Calculated properties

ScSi (Cmcm, #63) by DFT (r2SCAN) (remark: not checked against measurements) → Schottky defect formation energy per formula unit, non-interacting defects 4.24 eV, antisite defect pair formation energy in the dilute limit, without binding energy 7.16 eV, formation energy of an Sc Frenkel pair (isolated vacancy and interstitial) 7.88 eV, formation energy of an Si Frenkel pair (isolated vacancy and interstitial) 5.45 eV
Pd2Si (P-62m) by RPBE (remark: not checked against measurements; the crystal distorts easily, so it may depend on the cell) → Schottky defect formation energy per formula unit, non-interacting defects 2.96 eV, antisite defect pair formation energy in the dilute limit, without binding energy 3.21 eV, formation energy of an Pd Frenkel pair (isolated vacancy and interstitial) 1.52 eV